DFT results

Task: estimate the r²SCAN+rVV10 result for Sr2AuO2I [R-3m, #166].
Answer: net magnetic moment 0.0 μB/atom